ScTi2N3 in Immm, (103) surface
functional: DFT-r2SCAN
work function Φ: 2.46 eV